DFT-LDA run on triclinic Zn2SiGeP3Sb in #1 finished: bulk elastic modulus = 82 GPa
DFT (PBEsol) run on Co2Ni3 in I4/mmm finished: bulk elastic modulus = 236 GPa
r²SCAN+D3(BJ) run on TaMoWReSe8 in Pmm2 (remark: doubtful: the cells may be in different spin or electronic states, so their differences needn't come from the stated change) finished: bulk elastic modulus = 51 GPa
PET-MAD-S 1.6 (machine-learned potential) run on monoclinic Ti8C6SbAs in #10 finished: bulk elastic modulus = 185 GPa
r2SCAN meta-GGA run on Cu2SnS3 in Imm2 finished: bulk elastic modulus = 75 GPa
DFT (PBEsol) run on tetragonal Ag5Cu4 in #139 finished: bulk elastic modulus = 134 GPa
SevenNet-0 (machine-learned potential) run on Ca2GeO4 in Fddd finished: bulk elastic modulus = 92 GPa
DFT (PBEsol) run on tetragonal Na4NpO5 in #87 finished: bulk elastic modulus = 50 GPa
PET-OMAD-S (machine-learned potential) run on rhombohedral W6Ag in #148 finished: bulk elastic modulus = 276 GPa
PET-OMat-S (machine-learned potential) run on Sc5HfZn6 in Cmmm finished: bulk elastic modulus = 80 GPa
PET-OMAD-S+D3(BJ) (machine-learned potential) run on TaMoReS6 in Cm finished: bulk elastic modulus = 73 GPa
PET-OMat-S (machine-learned potential) run on monoclinic CsKSc2Te4 in #12 finished: bulk elastic modulus = 29 GPa